Calculated properties

Formula & Symmetry & System & Theory & Remark & Result \\
\hline
Si3H8* → SiH3SiHSiH3* + H* over Ni/Si-terminated NiSi(111) carrying 1.9 dmap/nm² & - & 1.54 nm² cell, dmap: 1-dimethylamino-2-propoxide & harmonic transition-state theory on RPBE//rev-vdW-DF2 & the layer has a lower arrangement that the search missed; any barrier to entering the layer is left out & log10 of the reaction probability per collision from the gas (300 °C, if the layer doesn't block it) -12.0 \\
amorphous In-Ga oxide (In:Ga = 1:2) & - & O atom (bonded to 1 In and 2 Ga; 3.34 Å from the defect) at an O vacancy holding one H (charge +1; as H on metal; the missing O was bonded to 1 In and 2 Ga; nearest metals Ga at 1.9 Å, In at 2.3 Å, Ga at 2.5 Å, Ga at 2.8 Å and Ga at 3.5 Å) & r2SCAN & such values missed their lab check; a learned potential made the glass; the sign means little, as η is near 1 & quadrupole coupling C_Q of ¹⁷O 5.24 MHz; field-gradient asymmetry η 0.90 \\
C_O with added H near the a-Al2O3/a-InGa3Zn2O8 interface & - & 1.0 Å into the amorphous InGa3Zn2O8 from interface 1 & r2SCAN & one site in one model; includes a wider rearrangement of the stack; the passivant doesn't stay bonded at the defect; not checked against measurements & binding energy (positive if bound) relative to a free H atom (charge +1 before and after) 2.85 eV \\
bare W(110) slab & - & C atom (bonded to H, N and 2 C; one of 2 alike) of intact adsorbed SiH3(NiPr2), coverage 0.88 per nm² & r2SCAN+rVV10 & partly dissociated, with a bond stretched by over 18%; at best metastable, as a reacted form is lower & bond length C-H 1.09 Å; bond length C-N 1.48 Å; bond length C-C 1.53 Å; height above the adsorbate-free surface's top heavy atom 4.2 Å \\
reaction Pt(CH3)2(CO)2* → Pt(CH3)(CO)2* + CH3* on Si-terminated PtSi(011) (axes b < a < c) precovered with 17.7 Pt per nm² & - & 1.58 nm² cell & harmonic transition-state theory on rev-vdW-DF2 & this method missed its lab check on clean surfaces' barriers; an adsorbed state may be short-lived; it may split as it lands; may be too fast, as any rise to the separated fragments isn't counted & log10 of the forward rate constant in s⁻¹ (200 °C) 8.1; log10 of the forward rate constant in s⁻¹ (300 °C) 9.0; log10 of the forward rate constant in s⁻¹ (400 °C) 9.6 \\
cubic Y2O3 & Ia-3 & Al on Y's site next to N on O's site, charge +2, C1 symmetry & HSE06 at r2SCAN's lattice & - & bond length N-O (at the defect) 1.389 Å; mean distance from Al to 3 O neighbours (for the defect's Al) 1.804 Å \\
amorphous In-Zn oxide (In:Zn = 2:1) & - & O atom (of a hydroxyl; neighbours In at 2.21 Å (which has 6 O), In at 2.30 Å (5 O), In at 2.37 Å (6 O); H at 0.970 Å; 0.97 Å from the defect) at interstitial H (charge +1; as a hydroxyl; nearest metals In at 2.6 Å, In at 2.6 Å, In at 2.9 Å, In at 3.4 Å and In at 3.5 Å), 1 eV broadening, energy scale calibrated to ZnO's measured peak & r2SCAN with half a core hole & not checked against measurements; a learned potential made the glass & peak cross-section of the O K-edge absorption (1st of 4 peaks) 1.12 Mb; peak cross-section of the O K-edge absorption (2nd of 4 peaks) 1.04 Mb; peak cross-section of the O K-edge absorption (3rd of 4 peaks) 0.65 Mb; peak cross-section of the O K-edge absorption (4th of 4 peaks) 0.45 Mb \\
clean rutile SnO2(110) & - & ordered monolayer of the phosphonic acid C2H7O3P (R-PO(OH)2 → RPO3H* + H*, R = ethyl, H* on a surface anion), 4.66 molecules per nm², 2 per cell & r2SCAN+rVV10 on rev-vdW-DF2 geometries & not checked against measurements; sensitive to the slab's thickness; not every molecule is bonded to the surface & reaction energy per molecule (from the uncoated surface and the gas, negative if favourable) -2.98 eV \\
single Mn atom adsorbed on Cu(110) at a biaxial strain of −3% & - & - & transition-state theory on r2SCAN+rVV10 & not checked against measurements; only a scale, as the barrier is under 3 kT & rate per path of hopping in the easiest direction (400 °C) 1.7e+11 s⁻¹ \\
hydroxylated α-Al2O3(0001) slab bearing 15.3 bridging OH per square nanometer of surface & - & gain peak (mostly the symmetric C-H stretch of CH2 bonded to two C) in the infrared difference spectrum (after less before, reacting groups only, field normal to the surface, 20 cm-1 line width) of the step Ru(chd)(CO)3 → Ru(chd)(CO)2* + CO (chd = 1,3-cyclohexadiene), 1.4 nm² cell & r2SCAN+rVV10 & such values missed their lab check in r2SCAN+rVV10; the product may have lower forms & harmonic wavenumber 2999 cm-1 \\
acid hydrolysis of the Si–O bond in the SiO2 cluster model Si(OH)2F-OSi(OH)3 by aqueous H3O⁺ & - & 2 further explicit waters, etchant at 1 mol/L, associative path & ωB97M-V/C-PCM//B3LYP-D4 & this method missed its lab check; in ωB97M-V/SMD it lies below a neighboring minimum, so is no barrier from that side; probably too high, as the hydronium must stay beside the bond & Gibbs energy of the third transition state relative to the separated reactants (Si-O breaks and H transfer, 25 °C) 71.8 kJ/mol \\
dissociation of adsorbed CH3CCH into adsorbed CH2CCH and H on Ir(100) & - & - & rev-vdW-DF2 & - & C-H distance in the transition state (breaking bond) 1.45 Å; magnitude of the transition state's imaginary frequency (rigid slab) 703 cm-1; net Bader charge on the adsorbate in the transition state -0.28 e; zero-point correction to the forward barrier -0.13 eV \\
Al vacancy near the interface of pseudomorphic Al0.25Ga0.75N on GaN(0001) & - & 1.0 Å into the Al0.25Ga0.75N from interface 2, the N face, (000-1), of GaN against Al0.25Ga0.75N, at a site bonded to 4 N & HISS & one site in one model; shallow levels aren't counted; the defect moves or rebonds away from this site; a broken-symmetry spin state & stable charge with the Fermi level at the VBM of GaN 4 e; stable charge with the Fermi level at the CBM of GaN -3 e \\
BCl2 adsorbate on Rh(100) & - & - & rev-vdW-DF2 & some starts fell apart, so it may be short-lived & net Bader charge on the adsorbate -0.11 e; work function change on adsorption (one adsorbate per 1.16 nm²) 0.04 eV; highest harmonic wavenumber of the adsorbate 802 cm-1 \\
bare Mo(110) & - & C atom (in C8H21N2Si; bonded to N and 3 C; one of 2 alike) of reacted SiH2(NHtBu)2 (split into C8H21N2Si (on Mo) and H (on Mo)), coverage 0.65 per nm² & r2SCAN+rVV10 & other products may be lower & bond length C-N 1.50 Å; shortest bond length C-C 1.52 Å; longest bond length C-C 1.53 Å; height above the adsorbate-free surface's top heavy atom 3.6 Å \\
monoclinic zirconium oxide & - & strontium substituting for zirconium (SrZr), net spin 0 μB at charge 0 and 1 μB at charge -1, in a metastable form at charge -1 & HSE06 & one charge is never the lowest (negative U) & mass-weighted displacement ΔQ between the charge states (0/-1) 7.18 amu^½ Å; largest displacement of an atom between the charge states (0/-1) 1.37 Å \\
diamond cubic elemental silicon & - & substitutional tellurium atom complexed with a substitutional antimony atom (TeSi–SbSi), net spin 1 μB at charge +2 and 0 μB at charge +1 & HSE06 & it has rearranged away from the named sites; the pair isn't bound at some charges; such values missed their lab check & relaxation energy (charge +2, from the geometry of charge +1) 0.54 eV; relaxation energy (charge +1, from the geometry of charge +2) 0.31 eV \\
baddeleyite-type hafnium dioxide & - & niobium substituting for hafnium complexed with fluorine substituting for oxygen (NbHf–FO), charge -1, spin 1/2, on the O site with 3 Hf at a mean 2.08 Å, about C1 symmetry, nucleus: Hf with 7 O at 2.04 to 2.29 Å, 3.31 Å from the atom with the most spin & r2SCAN on HSE06 geometries & this charge is never the stable one & net spin on the atom (in its Voronoi cell) -0.005 electrons \\
amorphous InGaZnO4 (quenching rate = 270 K/ps) with one O atom replaced by F & - & at an O site originally bonded to Ga at 1.90 Å, Ga at 2.04 Å, In at 2.12 Å, In at 2.30 Å, Fermi level at the conduction band minimum, against ½F2 and ½O2 & r2SCAN & a learned potential made the glass; not checked against measurements; one site in one model; includes a lasting rearrangement of the glass & formation energy (charge +1) -1.11 eV \\
Zn-on-Hf substitutional defect near the amorphous HfO2/amorphous InGa3Zn2O8 heterointerface & - & 2.5 Å into the amorphous HfO2 from interface 2, at a site bonded to 6 O, Fermi level at the VBM of amorphous InGa3Zn2O8, against hcp Zn and hcp Hf & r2SCAN & one site in one model; includes a wider rearrangement of the stack; not converged with the cell's size; not checked against measurements & formation energy (charge 0) 8.32 eV \\
H2_ads + Cl_ads -> HCl_ads + H_ads on Ni2Al3(10-11) (Al-terminated) & - & - & r2SCAN+rVV10//rev-vdW-DF2 & the same calculation in rev-vdW-DF2 missed its lab check; the top lies below the separated reactants or products & activation barrier from the separately adsorbed reactants 1.41 eV \\
elemental tantalum & Im-3m & Ta-site Ag at an edge dislocation with b ∥ ⟨100⟩, Burgers vector ⟨100⟩, line along ⟨011⟩, glide plane (011), one defect per 9.3 Å of line & RPBE on PBEsol geometries & the same calculation in r2SCAN missed its lab check & binding energy to the dislocation (positive if they attract) 0.58 eV \\
3C-SiC & F-43m & Pt on Si's site, 3C polytype, charge +1, spin 1/2, about C1 symmetry, nucleus: Pt with 4 C at 2.01 to 2.03 Å, part of the defect and with the most spin & DD-PBE0 on HSE06 geometries & transition-metal guests' couplings missed their lab check; the orbital term is left out, and may be large & axial ¹⁹⁵Pt hyperfine coupling b (A∥ = a + 2b) 315 MHz \\
gaseous SnF4(AsH3) & - & name: (arsine)tetrafluorotin & G0W0@ωB97X-D3(BJ)//ωB97X-D3(BJ) & not checked against measurements & binding energy of occupied level 2 (counted from the highest, with levels of like energy grouped) 14.4 eV; binding energy of occupied level 3 (counted from the highest, with levels of like energy grouped) 14.8 eV; binding energy of occupied level 4 (counted from the highest, with levels of like energy grouped) 15.4 eV; binding energy of occupied level 5 (counted from the highest, with levels of like energy grouped) 16.1 eV; binding energy of occupied level 6 (counted from the highest, with levels of like energy grouped) 16.1 eV; binding energy of occupied level 7 (counted from the highest, with levels of like energy grouped) 18.6 eV \\